Calculated properties

- InGa3P3Sb (R3m, rhombohedral): GFN1-xTB (tight binding) elastic tensor component C44 26.86 GPa, Poisson's ratio (Hill) 0.318, Vickers hardness (empirical model) 4.228 GPa, speed of sound (longitudinal, polycrystalline) 4.785 km s⁻¹, transverse elastic wave velocity in the polycrystal 2.471 km s⁻¹, ΘD (elastic) 284.1 K